Computed values

Mg₃Ni (P4₂/mnm) / r²SCAN / states at the Fermi level 0.56 per eV per atom
AuBiCa₄ (P2₁/m) / r²SCAN / states at the Fermi level 0.34 per eV per atom
AuLaZn₃ (I4mm) / r²SCAN / states at the Fermi level 0.71 per eV per atom
IrPtRh (P3m1) / r²SCAN / states at the Fermi level 1.31 per eV per atom
Ge₆Mn₆Y (P6/mmm) / r²SCAN / states at the Fermi level 0.26 per eV per atom
V4MoSb4 (I4/m) / r²SCAN / states at the Fermi level 0.87 per eV per atom
O₈Pd₇ (Pm3̄) / r²SCAN / states at the Fermi level 0.30 per eV per atom
PtRh₅ (Amm2) / r²SCAN / states at the Fermi level 1.70 per eV per atom
CaZn2GaSi (I-4m2) / r²SCAN / states at the Fermi level 0.21 per eV per atom
ordered InSn₀.₅Si₀.₅P₂ (Fmm2) / r²SCAN / states at the Fermi level 0.062 per eV per atom
Ni9CuGa2 (P4/mmm) / r²SCAN / states at the Fermi level 0.68 per eV per atom
Au₃Cu₂La₂ (Cmcm) / r²SCAN / states at the Fermi level 0.59 per eV per atom
Am₄FeOS₆ (P6₃mc) / r²SCAN / states at the Fermi level 0.90 per eV per atom
Eu₅S₁₂Zr₃ (P6̄2m) / r²SCAN / states at the Fermi level 0.94 per eV per atom
Cu₄Ga₂ScTi (P4/mmm) / r²SCAN / states at the Fermi level 0.25 per eV per atom
CaMg₈ (I4/mmm) / r²SCAN / states at the Fermi level 0.47 per eV per atom